First-principles data

crystal & space group & case & expt. & theory & ionization potential [eV] \\
\hline
spinel ZnIn2O4 & - & (100) surface plane & - & DFT-r2SCAN & 6.06 \\
orthorhombic CdSiN2 & Pna21 & (100) surface plane & - & r2SCAN+rVV10 & 5.26 \\
monoclinic lead copper oxide (PbCu2O2) & C2/c & (111) surface plane & - & r2SCAN+rVV10 & 4.46 \\
rhombohedral calcium mercury selenide (Ca4HgSe5) & R3m & (11-20) surface plane & - & DFT-r2SCAN & 5.18 \\
monoclinic FeSbSe & P21/c & (010) surface plane, spin-unpolarized & - & r2SCAN+rVV10 & 4.85 \\
monoclinic calcium beryllium selenide (CaBe2Se3) & Cc & (010) surface plane & - & DFT-r2SCAN & 4.43 \\
Y2HgO4 & C2/m & (001) surface & - & DFT-r2SCAN & 6.37 \\
Ca3CdO4 & Pmmn & (100) surface & - & DFT-r2SCAN & 4.50 \\
3C-SiC & F-43m & (110) surface plane & SiC (cubic, F-43m): ionisation energy = 7 eV (photoemission threshold) & DFT-r2SCAN & 5.66 \\
monoclinic SrSCl & C2/m & (20-1) surface plane & - & r2SCAN+U & 5.61 \\
scheelite-type LiBiF4 & - & (101) surface plane & - & DFT-r2SCAN & 7.88 \\
Sb2OS2 & P4/nmm & (001) surface & - & r2SCAN+rVV10 & 4.60 \\
Bi2MgTe4 & R-3m & (0001) surface & - & r2SCAN+rVV10 & 5.42 \\
MgTa2O6 & Pbcn & (211) surface & - & DFT-r2SCAN & 6.93 \\
tetragonal zinc indium tin phosphide (ZnIn2SnP4) & I-42m & (102) surface plane & - & DFT-r2SCAN & 5.37 \\
orthorhombic gadolinium zirconium oxide (Gd2ZrO5) & Cmcm & (110) surface plane & - & DFT-r2SCAN & 5.64 \\
rhombohedral InGeTe3 & R-3 & (0001) surface plane & - & r2SCAN+rVV10 & 5.53 \\
Li3BiS3 & P-31m & (0001) surface & - & DFT-r2SCAN & 4.88 \\
orthorhombic SrGe2O5 & Pbam & (100) surface plane & - & DFT-r2SCAN & 6.26 \\
rhombohedral strontium cadmium iridium oxide (Sr3CdIrO6) & R-3c & (11-20) surface plane & - & DFT-r2SCAN & 2.35 \\
tetragonal MgGa2SiAs4 & I-42m & (102) surface plane & - & DFT-r2SCAN & 5.32 \\
rhombohedral Sr3Sb2Te2S4 & R-3m & (0001) surface plane & - & r2SCAN+rVV10 & 5.51 \\
tetragonal magnesium mercury zinc selenide (Mg2HgZn2Se5) & I-4m2 & (001) surface plane & - & DFT-r2SCAN & 6.12 \\
triclinic Li4TeO5 & P-1 & (001) surface plane & - & DFT-r2SCAN & 6.11 \\